When Co4B3 (C2/c) (at 2.5 GPa) is calculated with GGA-PBEsol, the magnetization M is 0.13 μB/atom.